crystal	space group	functional	remark	B/G	longitudinal sound velocity vL [km s⁻¹]	transverse elastic wave velocity vt [km s⁻¹]	mean acoustic wave velocity [km s⁻¹]	Debye temperature θD [K]	minimum lattice thermal conductivity [W/(m·K)]
Ag8Au3Pd	P2/m	DFT (r2SCAN)	metallic, and in good metals electrons carry most of the heat	3.78	3.60	1.59	1.80	208	0.57